r²SCAN+rVV10 gives the ligand transfer F* + Sn(acac)2 → acac* + SnF(acac), which hands acac to a top Sc atom (originally bonded to 5 F) on ScF3(100) at its fivefold site (1.62 nm² cell) (remark: the product has a lower form) a d_O-Sc (new bond, product) of 2.23 Å.